At the CCSD(T)//ωB97X-D3(BJ) level, the gas-phase ion-pair formation e⁻ + AsH(OMe) → AsH⁻ + OCH3⁺ (rearranged) + e⁻ (remark: not checked against measurements) shows a thermochemical onset at 0 K of 8.91 eV.

At the CCSD(T)//ωB97X-D3(BJ) level, the reaction NbO2Br(g) + e⁻ → NbOBr⁺(g) + O(g) + 2e⁻ (remark: not checked against measurements; some of this molecule's thresholds have a large triples correction) shows a thermochemical onset at 0 K of 14.63 eV.

At the PBE0-D3(BJ)//ωB97X-D3(BJ) level, the reaction CHBr3(g) + e⁻ → CBr3⁺(g) + H(g) + 2e⁻ shows a thermochemical onset at 0 K of 11.60 eV.

According to CCSD(T)//ωB97X-D3(BJ), the gas-phase ion-pair formation e⁻ + Ge(NH2) → Ge⁺ + NH2⁻ + e⁻ (remark: not checked against measurements) has a thermochemical onset at 0 K of 10.69 eV.

At the CCSD(T)//ωB97X-D3(BJ) level, the gas-phase dissociative electron attachment e⁻ + IrMe → Ir + CH3⁻ (remark: not checked against measurements) shows a thermochemical onset at 0 K of 2.81 eV.

According to PBE0-D3(BJ)//ωB97X-D3(BJ), the gas-phase dissociative electron attachment e⁻ + SnMe3(vinyl) → SnMe3 + C2H3⁻ (remark: not checked against measurements) has a thermochemical onset at 0 K of 2.68 eV.

At the ωB97M-V//ωB97X-D3(BJ) level, the gas-phase dissociative ionization e⁻ + SnCl(OMe) → SnCl + OCH3⁺ (rearranged) + 2 e⁻ (remark: not checked against measurements) shows a thermochemical onset at 0 K of 10.56 eV.

At the CCSD(T)//ωB97X-D3(BJ) level, the gas-phase dissociative ionization e⁻ + IrBr(CO)3 → IrBr(CO)2 + CO⁺ + 2 e⁻ (remark: not checked against measurements) shows a thermochemical onset at 0 K of 15.45 eV.

At the PBE0-D3(BJ)//ωB97X-D3(BJ) level, the gas-phase dissociative electron attachment e⁻ + SiEtCl → SiEt + Cl⁻ (remark: not checked against measurements) shows a thermochemical onset at 0 K of 0.98 eV.

According to CCSD(T)//ωB97X-D3(BJ), the gas-phase DEA reaction IrCl2Br + e⁻ → IrCl2⁻ + Br (remark: not checked against measurements) has a thermochemical onset at 0 K of -1.10 eV.

At the ωB97M-V//ωB97X-D3(BJ) level, the gas-phase dissociative electron attachment e⁻ + AlCpCl2 → AlCpCl⁻ (rearranged) + Cl (remark: not checked against measurements) shows a thermochemical onset at 0 K of 2.98 eV.

At the r2SCAN-D4//ωB97X-D3(BJ) level, the gas-phase dissociative ionization e⁻ + TeHEt → TeEt + H⁺ + 2 e⁻ (remark: not checked against measurements) shows a thermochemical onset at 0 K of 16.27 eV.

According to r2SCAN-D4//ωB97X-D3(BJ), the reaction GeHF3(g) + e⁻ → GeHF2⁺(g) + F(g) + 2e⁻ (remark: not checked against measurements) has a thermochemical onset at 0 K of 14.46 eV.

At the CCSD(T)//ωB97X-D3(BJ) level, the gas-phase ion-pair formation e⁻ + C6H5Cl → Ph⁺ + Cl⁻ + e⁻ (parent molecule: chlorobenzene) (remark: not checked against measurements) shows a thermochemical onset at 0 K of 8.83 eV.

According to r2SCAN-D4//ωB97X-D3(BJ), gas-phase RhI(CO)2⁺ production via e⁻ + RhI(CO)3 → RhI(CO)2⁺ + CO + 2e⁻ (remark: not checked against measurements) has a thermochemical onset at 0 K of 10.30 eV.

At the r2SCAN-D4//ωB97X-D3(BJ) level, e + NbCl → Nb+ + Cl- + e (ion-pair production, gas phase) (remark: not checked against measurements; an atom's spin-orbit lowering may be too small) shows a thermochemical onset at 0 K of 8.01 eV.

According to CCSD(T)//ωB97X-D3(BJ), the electron-induced ion-pair dissociation of gaseous Ru(CO)4 into CO⁺ and Ru(CO)3⁻ (remark: not checked against measurements) has a thermochemical onset at 0 K of 13.88 eV.

At the r2SCAN-D4//ωB97X-D3(BJ) level, the gas-phase dissociative electron attachment e⁻ + IrF(CO)2 → Ir(CO)2⁻ + F (remark: not checked against measurements) shows a thermochemical onset at 0 K of 2.73 eV.

At the CCSD(T)//ωB97X-D3(BJ) level, the SI + I⁻ channel of DEA to gaseous SI2 (remark: not checked against measurements) shows a thermochemical onset at 0 K of -1.41 eV.

At the r2SCAN-D4//ωB97X-D3(BJ) level, the reaction CoOCl2(g) + e⁻ → CoCl2⁺(g) + O(g) + 2e⁻ (remark: not checked against measurements) shows a thermochemical onset at 0 K of 12.84 eV.

According to ωB97M-V//ωB97X-D3(BJ), the dipolar dissociation (DD) channel e⁻ + AsClBr → Br⁻ + [AsCl]⁺ + e⁻ (gas phase) (remark: not checked against measurements) has a thermochemical onset at 0 K of 8.18 eV.

At the PBE0-D3(BJ)//ωB97X-D3(BJ) level, the gas-phase dissociative ionization e⁻ + Ru(allyl)Cl(CO)3 → Ru(allyl)(CO)3 + Cl⁺ + 2 e⁻ (remark: not checked against measurements) shows a thermochemical onset at 0 K of 16.39 eV.

At the B2GP-PLYP-D3(BJ)//ωB97X-D3(BJ) level, the gas-phase dissociative ionization e⁻ + MnOF2 → MnOF + F⁺ + 2 e⁻ (remark: not checked against measurements; the double hybrid and the other functionals disagree; spin-contaminated) shows a thermochemical onset at 0 K of 20.79 eV.

At the B2GP-PLYP-D3(BJ)//ωB97X-D3(BJ) level, the gas-phase ion-pair formation e⁻ + Zn(NEt2) → Zn⁺ + NEt2⁻ + e⁻ (remark: not checked against measurements) shows a thermochemical onset at 0 K of 9.11 eV.